According to HSE06 hybrid DFT, tetragonal ZnSc2SnN4 [#82] has an E_f of -0.9 eV/atom.
According to r2SCAN+D3(BJ), tetragonal Mg2ZnCdTe4 [#82] has a theoretical lowest direct bandgap of 2.242 eV.
According to PET-OMAD-S (machine-learned potential), hexagonal Mo4AlSnC2 [#187] has an E_f of -0.1 eV/atom.
According to r2SCAN+D3(BJ)-ATM, orthorhombic ScIrGa2 [#63] has a volume of 17 Å³/atom.